Relaxed structures from a DFT study of AlI3 adsorbed on Al/Sc-terminated Al3Sc(111) precovered with 5.2 I per nm²

They can include metastable forms and reference structures, such as a clean host or a free molecule. Learned potentials proposed many of the starting structures, and made any amorphous part.

A slab (Al49I9Sc16), relaxed in rev-vdW-DF2 with the first 32 atoms held:
74
Lattice="11.5808 0 0 -5.7904 10.0292 0 0 0 27.5" pbc="T T F"
Sc 0 0 6
Al 2.895 0 6
Sc 5.79 0 6
Al 8.686 0 6
Al -1.448 2.507 6
Al 1.448 2.507 6
Al 4.343 2.507 6
Al 7.238 2.507 6
Sc -2.895 5.015 6
Al 0 5.015 6
Sc 2.895 5.015 6
Al 5.79 5.015 6
Al -4.343 7.522 6
Al -1.448 7.522 6
Al 1.448 7.522 6
Al 4.343 7.522 6
Al 1.448 0.836 8.364
Al 4.343 0.836 8.364
Al 7.238 0.836 8.364
Al 10.133 0.836 8.364
Sc 0 3.343 8.364
Al 2.895 3.343 8.364
Sc 5.79 3.343 8.364
Al 8.686 3.343 8.364
Al -1.448 5.85 8.364
Al 1.448 5.85 8.364
Al 4.343 5.85 8.364
Al 7.238 5.85 8.364
Sc -2.895 8.358 8.364
Al 0 8.358 8.364
Sc 2.895 8.358 8.364
Al 5.79 8.358 8.364
Al 5.804 1.634 10.698
Sc 2.899 1.662 10.747
Al -1.453 4.191 10.662
Al 1.448 4.194 10.733
Al 7.241 4.172 10.684
Al -2.882 6.699 10.701
Al 2.897 6.683 10.705
Al -1.448 9.169 10.746
Al 1.463 9.171 10.747
Al 0.006 1.637 10.769
Sc 8.694 1.685 10.764
Al 4.34 4.172 10.784
Sc 0.006 6.694 10.818
Sc 5.789 6.683 10.79
Al -4.335 9.18 10.803
Al 4.356 9.194 10.798
Al 1.405 2.545 13.028
Al 7.169 2.55 13.029
Sc 8.672 5.003 13.031
Sc 5.821 0.013 13.141
Al 4.391 2.498 13.051
Al -1.398 2.578 13.085
Al -0.089 4.958 13.113
Al 5.817 4.98 13.079
Al -4.221 7.506 13.133
Al 4.234 7.534 13.111
Al -2.799 9.961 13.132
Al 2.875 10.012 13.114
Sc 2.83 5.042 13.157
Al 1.481 7.621 13.246
Al -1.489 7.549 13.277
Sc -5.752 10.022 13.307
I 9.823 1.058 15.431
I 4.494 4.35 15.439
I 1.943 1.137 15.467
I 5.942 7.885 15.46
I 0.894 5.111 15.594
I 8.331 4.498 15.7
Al 0.449 8.304 15.778
I 5.951 0.956 15.909
I -1.749 7.789 17.022
I 2.451 8.093 17.393

A slab (Al49I9Sc16), relaxed in rev-vdW-DF2 with the first 32 atoms held:
74
Lattice="11.5808 0 0 -5.7904 10.0292 0 0 0 27.5" pbc="T T F"
Sc 0 0 6
Al 2.895 0 6
Sc 5.79 0 6
Al 8.686 0 6
Al -1.448 2.507 6
Al 1.448 2.507 6
Al 4.343 2.507 6
Al 7.238 2.507 6
Sc -2.895 5.015 6
Al 0 5.015 6
Sc 2.895 5.015 6
Al 5.79 5.015 6
Al -4.343 7.522 6
Al -1.448 7.522 6
Al 1.448 7.522 6
Al 4.343 7.522 6
Al 1.448 0.836 8.364
Al 4.343 0.836 8.364
Al 7.238 0.836 8.364
Al 10.133 0.836 8.364
Sc 0 3.343 8.364
Al 2.895 3.343 8.364
Sc 5.79 3.343 8.364
Al 8.686 3.343 8.364
Al -1.448 5.85 8.364
Al 1.448 5.85 8.364
Al 4.343 5.85 8.364
Al 7.238 5.85 8.364
Sc -2.895 8.358 8.364
Al 0 8.358 8.364
Sc 2.895 8.358 8.364
Al 5.79 8.358 8.364
Al 5.773 1.633 10.699
Sc 8.674 1.661 10.742
Al -1.457 4.193 10.731
Al 1.445 4.189 10.666
Al 4.33 4.175 10.678
Al -2.902 6.686 10.711
Al 2.879 6.695 10.701
Al 1.436 9.169 10.741
Al -0.016 1.636 10.772
Sc 2.883 1.681 10.77
Al 7.231 4.17 10.792
Sc -0.014 6.69 10.823
Sc 5.782 6.679 10.792
Al -4.366 9.19 10.792
Al -1.469 9.167 10.752
Al 4.332 9.181 10.803
Al -1.425 2.547 13.03
Al 7.186 2.495 13.046
Al 4.407 2.56 13.025
Sc 2.894 5 13.037
Sc 5.745 0.012 13.144
Al 1.378 2.578 13.078
Al 0.064 4.95 13.119
Al 5.747 4.984 13.086
Al -4.252 7.534 13.119
Al 4.21 7.499 13.13
Al -2.903 9.993 13.105
Al 2.783 9.969 13.129
Sc -2.842 5.043 13.165
Al -1.494 7.614 13.241
Al 1.477 7.554 13.277
Sc 5.733 10.018 13.305
I 1.73 1.067 15.419
I 7.073 4.369 15.448
I 9.611 1.14 15.469
I 5.603 7.893 15.466
I -0.903 5.12 15.605
I 3.234 4.502 15.71
Al -0.51 8.312 15.776
I 5.589 0.975 15.894
I 1.697 7.809 17.012
I -2.503 8.113 17.398

A slab (Al49I9Sc16), relaxed in rev-vdW-DF2 with the first 32 atoms held:
74
Lattice="11.5808 0 0 -5.7904 10.0292 0 0 0 27.5" pbc="T T F"
Sc 0 0 6
Al 2.895 0 6
Sc 5.79 0 6
Al 8.686 0 6
Al -1.448 2.507 6
Al 1.448 2.507 6
Al 4.343 2.507 6
Al 7.238 2.507 6
Sc -2.895 5.015 6
Al 0 5.015 6
Sc 2.895 5.015 6
Al 5.79 5.015 6
Al -4.343 7.522 6
Al -1.448 7.522 6
Al 1.448 7.522 6
Al 4.343 7.522 6
Al 1.448 0.836 8.364
Al 4.343 0.836 8.364
Al 7.238 0.836 8.364
Al 10.133 0.836 8.364
Sc 0 3.343 8.364
Al 2.895 3.343 8.364
Sc 5.79 3.343 8.364
Al 8.686 3.343 8.364
Al -1.448 5.85 8.364
Al 1.448 5.85 8.364
Al 4.343 5.85 8.364
Al 7.238 5.85 8.364
Sc -2.895 8.358 8.364
Al 0 8.358 8.364
Sc 2.895 8.358 8.364
Al 5.79 8.358 8.364
Al 5.793 1.635 10.738
Sc 8.708 1.677 10.701
Al 1.448 4.15 10.703
Al -1.44 4.204 10.727
Al 4.331 4.175 10.658
Al -2.89 6.684 10.72
Al 2.894 6.666 10.673
Al -1.461 9.178 10.733
Al 0.03 1.654 10.764
Sc 2.911 1.666 10.775
Al 7.237 4.166 10.794
Sc 0.005 6.691 10.833
Sc 5.776 6.666 10.789
Al -4.326 9.178 10.8
Al 1.433 9.194 10.784
Al 4.372 9.203 10.772
Al 7.216 2.461 13.028
Al -1.372 2.561 12.999
Sc 2.91 5.01 13.043
Al 8.63 0.007 13.077
Al 1.429 2.546 13.125
Al 4.389 2.581 13.08
Al 0.076 4.933 13.141
Al 5.745 4.954 13.109
Al -4.284 7.502 13.092
Al 4.223 7.545 13.08
Al -1.565 7.587 13.103
Sc 5.742 0.001 13.229
Sc -2.861 5.02 13.181
Al 1.514 7.51 13.176
Al -2.958 9.981 13.168
Sc 0 0.006 13.265
I 9.764 1.232 15.401
I 5.631 7.993 15.449
I 7.022 4.399 15.501
I -1.027 5.328 15.535
I 1.015 8.572 15.596
I 4.645 1.556 15.653
Al 2.153 0.344 15.823
I 3.007 5.128 15.77
I -2.761 8.401 17.241
I 1.148 1.999 17.499

A slab (Al49I9Sc16), relaxed in rev-vdW-DF2 with the first 32 atoms held:
74
Lattice="11.5808 0 0 -5.7904 10.0292 0 0 0 27.5" pbc="T T F"
Sc 0 0 6
Al 2.895 0 6
Sc 5.79 0 6
Al 8.686 0 6
Al -1.448 2.507 6
Al 1.448 2.507 6
Al 4.343 2.507 6
Al 7.238 2.507 6
Sc -2.895 5.015 6
Al 0 5.015 6
Sc 2.895 5.015 6
Al 5.79 5.015 6
Al -4.343 7.522 6
Al -1.448 7.522 6
Al 1.448 7.522 6
Al 4.343 7.522 6
Al 1.448 0.836 8.364
Al 4.343 0.836 8.364
Al 7.238 0.836 8.364
Al 10.133 0.836 8.364
Sc 0 3.343 8.364
Al 2.895 3.343 8.364
Sc 5.79 3.343 8.364
Al 8.686 3.343 8.364
Al -1.448 5.85 8.364
Al 1.448 5.85 8.364
Al 4.343 5.85 8.364
Al 7.238 5.85 8.364
Sc -2.895 8.358 8.364
Al 0 8.358 8.364
Sc 2.895 8.358 8.364
Al 5.79 8.358 8.364
Sc 8.665 1.648 10.731
Al -0.015 1.682 10.718
Al 5.781 1.683 10.725
Al 1.464 4.167 10.717
Al 4.32 4.18 10.72
Al -4.33 9.197 10.732
Al -1.451 9.185 10.745
Al 1.437 9.188 10.713
Al 4.36 9.199 10.679
Sc 2.887 1.663 10.807
Al -1.457 4.163 10.796
Al 7.258 4.205 10.757
Al -2.891 6.7 10.775
Sc 0 6.666 10.755
Al 2.895 6.715 10.818
Sc 5.793 6.689 10.798
Sc -0.007 0.016 13.074
Sc 5.8 0.041 13.085
Al 4.408 2.522 13.136
Al 10.133 2.497 13.111
Al 7.238 2.58 13.11
Al 0.027 4.909 13.083
Al 5.767 4.926 13.103
Al -1.459 7.639 13.111
Al 1.384 7.595 13.137
Al 2.94 9.95 13.074
Al 1.352 2.492 13.16
Sc 2.889 5.011 13.156
Al -4.31 7.643 13.18
Al 4.355 7.607 13.151
Sc -2.879 5.049 13.255
Al -2.923 10.007 13.373
I 7.234 0.934 15.482
I 2.901 3.149 15.505
I 6.84 5.801 15.518
I 2.831 6.902 15.496
I -1.006 5.321 15.569
I 11.178 0.222 16.025
I -2.162 9.322 16.312
Al -4.275 9.785 17.79
I 6.7 7.709 19.074
I 1.814 1.838 19.165

A slab (Al48I6Sc16), relaxed in rev-vdW-DF2 with the first 32 atoms held:
70
Lattice="11.5808 0 0 -5.7904 10.0292 0 0 0 27.5" pbc="T T F"
Sc 0 0 6
Al 2.895 0 6
Sc 5.79 0 6
Al 8.686 0 6
Al -1.448 2.507 6
Al 1.448 2.507 6
Al 4.343 2.507 6
Al 7.238 2.507 6
Sc -2.895 5.015 6
Al 0 5.015 6
Sc 2.895 5.015 6
Al 5.79 5.015 6
Al -4.343 7.522 6
Al -1.448 7.522 6
Al 1.448 7.522 6
Al 4.343 7.522 6
Al 1.448 0.836 8.364
Al 4.343 0.836 8.364
Al 7.238 0.836 8.364
Al 10.133 0.836 8.364
Sc 0 3.343 8.364
Al 2.895 3.343 8.364
Sc 5.79 3.343 8.364
Al 8.686 3.343 8.364
Al -1.448 5.85 8.364
Al 1.448 5.85 8.364
Al 4.343 5.85 8.364
Al 7.238 5.85 8.364
Sc -2.895 8.358 8.364
Al 0 8.358 8.364
Sc 2.895 8.358 8.364
Al 5.79 8.358 8.364
Sc 2.905 1.705 10.747
Al 5.793 1.655 10.672
Al -1.459 4.205 10.72
Al 1.435 4.183 10.705
Al 4.351 4.183 10.702
Al -2.897 6.684 10.714
Al 2.894 6.682 10.716
Al -1.477 9.211 10.716
Al 4.36 9.195 10.73
Al -0.006 1.654 10.775
Sc 8.683 1.675 10.819
Al 7.218 4.18 10.806
Sc -0.013 6.708 10.808
Sc 5.787 6.7 10.779
Al -4.325 9.213 10.802
Al 1.483 9.162 10.765
Sc 2.889 4.957 13.035
Sc -0.001 10.015 13.045
Al 1.41 2.482 13.106
Al 4.434 2.484 13.12
Al 7.148 2.496 13.13
Al -1.388 2.59 13.131
Al 0.039 4.952 13.14
Al 5.711 5.009 13.12
Al -4.274 7.551 13.099
Al -1.539 7.625 13.131
Al 2.913 9.915 13.068
Al 2.908 0.018 13.193
Sc -2.894 5.039 13.156
Al 1.495 7.421 13.203
Al 4.223 7.469 13.187
Sc 5.768 10.02 13.261
I 2.909 3.394 15.518
I 7.076 4.101 15.518
I -1.245 6.019 15.519
I 10.464 1.569 15.627
I 6.053 8.078 15.555
I 1.156 9.301 15.56
